DFT results

PBEsol run on Ni4Pt2FeMn (space group Pmm2) finished: density of states within about 0.2 eV of the Fermi level = 0.857 states/eV per atom, spin polarisation near the Fermi level = -17.96 %, largest spin moment on one atom = 3.355 μB
PBEsol run on CuTa2W5 (space group Pm) finished: density of states within about 0.2 eV of the Fermi level = 0.533 states/eV per atom
r²SCAN+D3(BJ) run on MoNb2Te6 (space group C2/m), biaxial ε∥ = +0.5%, (100) plane (remark: doubtful) finished: density of states within about 0.2 eV of the Fermi level = 0.297 states/eV per atom
r2SCAN run on Ag2SrO2 (space group P-3m1) finished: density of states within about 0.2 eV of the Fermi level = 0.402 states/eV per atom, shear modulus (Hill average) = 30.68 GPa, Young's modulus (Hill average) = 83.10 GPa, elastic constant C11 = 137.6 GPa, elastic constant C12 = 65.64 GPa, elastic constant C13 = 84.67 GPa
GAM run on Cd2LuPt (space group Cmcm) finished: density of states within about 0.2 eV of the Fermi level = 0.452 states/eV per atom
LAK run on Nb2Mn (space group I4/mmm) finished: density of states within about 0.2 eV of the Fermi level = 0.454 states/eV per atom, mean Fermi velocity = 5.682 10⁵ m/s
HSE06 run on TaMoCN (space group P3m1) finished: density of states within about 0.2 eV of the Fermi level = 0.202 states/eV per atom
OFR2 run on Sn3Se4 (space group C2/m), biaxial ε∥ = -3%, (001) plane finished: density of states within about 0.2 eV of the Fermi level = 0.367 states/eV per atom
optB88-vdW run on bcc copper finished: density of states within about 0.2 eV of the Fermi level = 0.315 states/eV per atom, mean Fermi velocity = 10.90 10⁵ m/s, elastic constant C11 = 127.5 GPa, elastic constant C12 = 140.6 GPa, elastic constant C44 = 90.38 GPa
PBEsol run on FeHf2Si (space group Cmcm) finished: density of states within about 0.2 eV of the Fermi level = 0.487 states/eV per atom, spin polarisation near the Fermi level = 9.52 %, largest spin moment on one atom = 0.532 μB
LDA run on NbHf2Se2Te4 (space group P3m1), biaxial ε∥ = +4.5%, (0001) plane finished: density of states within about 0.2 eV of the Fermi level = 0.428 states/eV per atom
PBEsol run on Ca6In2O (space group Fm-3m), +1% biaxial strain in the (110) plane finished: density of states within about 0.2 eV of the Fermi level = 1.063 states/eV per atom, energy relative to the unstrained cell = 1.094 meV/atom, mean in-plane stress, positive in tension = 0.768 GPa
LDA run on CeRu2As2 (space group I4/mmm), -1% biaxial strain in the (001) plane finished: density of states within about 0.2 eV of the Fermi level = 1.423 states/eV per atom, spin polarisation near the Fermi level = 30.81 %, largest spin moment on one atom = 0.319 μB
LDA run on Hf3Ta3Si4 (space group Amm2) finished: density of states within about 0.2 eV of the Fermi level = 0.310 states/eV per atom
HLE17 run on AlCu2Ca (space group P6_3/mmc) finished: density of states within about 0.2 eV of the Fermi level = 0.426 states/eV per atom
HSE06 run on Ba4SiGe3 (space group Cm), +1.6% uniaxial strain along [010] finished: density of states within about 0.2 eV of the Fermi level = 0.211 states/eV per atom, energy relative to the unstrained cell = 1.530 meV/atom, uniaxial stress, positive in tension = 0.918 GPa
LDA (VWN) run on Hg3Ir2Sc3 (space group P-62m) finished: density of states within about 0.2 eV of the Fermi level = 0.680 states/eV per atom
HSE06 run on Cu3Ta (space group Fm-3m) finished: density of states within about 0.2 eV of the Fermi level = 0.251 states/eV per atom, mean Fermi velocity = 5.762 10⁵ m/s
PBEsol run on TaFeSr2O6 (space group P4/mmm) finished: density of states within about 0.2 eV of the Fermi level = 0.269 states/eV per atom, spin polarisation near the Fermi level = -43.52 %, largest spin moment on one atom = 3.107 μB
HSE06+D3(BJ) run on tin ditelluride (SnTe2) (space group P6_3mc), +3% strain applied along the [0001] axis finished: density of states within about 0.2 eV of the Fermi level = 0.245 states/eV per atom
N12-SX run on Sn2NbS6 (space group C2/m) finished: density of states within about 0.2 eV of the Fermi level = 0.111 states/eV per atom
LDA run on Ga2Pd2RhIrHf2 (space group P-4m2) finished: density of states within about 0.2 eV of the Fermi level = 0.595 states/eV per atom
r²SCAN+SOC run on Nb2MoPt (space group P4/mmm) finished: density of states within about 0.2 eV of the Fermi level = 0.859 states/eV per atom, mean Fermi velocity = 3.764 10⁵ m/s
N12 run on Zr4HfC4N (space group I4/mmm) finished: density of states within about 0.2 eV of the Fermi level = 0.163 states/eV per atom